Calculated properties

1. SrCu3O4 in Cmmm, (111) face, top layer O, then Cu, O and SrCu: r2SCAN offset of the empty surface band minimum below the bulk CBM 0.18 eV, isotropic surface stress f (tensile positive) 0.2 N/m
2. Na4CdU3N8 in R-3m, substitutional Eu impurity at the Na site, 3a site at (0, 0, 0): r²SCAN with HSE06 band edges (remark: further charges may be stable) no. of unpaired e⁻ (charge +2) 6, no. of unpaired e⁻ (charge +1) 7, no. of unpaired e⁻ (charge 0) 8
3. HgNpCl5 in P-1: r²SCAN+rVV10 interlayer distance in the bulk crystal 5.27 Å, minimum interatomic separation between neighbouring layers 3.02 Å
4. YbCrO3 in Pnma, (100) surface, ending in 2 O over Yb: r2SCAN shift of the outer O atoms toward the vacuum, relative to the slab midplane -0.22 Å